Calculated properties

DFT-r2SCAN run on NbCo8 (I4/mmm) finished: mean atomic volume = 11.5 Å³/atom